Task: estimate the r2SCAN+rVV10 result for the (111) face of La3SbO (Pm-3m, no. 221).
Answer: WF 3.19 eV

Q: What does r2SCAN+rVV10 give for the (012) surface of Sc5Rh4Si6 (Immm)?
A: The WF is 4.11 eV.

Q: What does r2SCAN+rVV10 give for the (0001) face of InAs2Te4 (R-3m, no. 166)?
A: The WF is 4.58 eV.

Q: What does DFT (r2SCAN) give for the (0001) face of PaPt3 (P6_3/mmc, no. 194)?
A: The WF is 4.42 eV.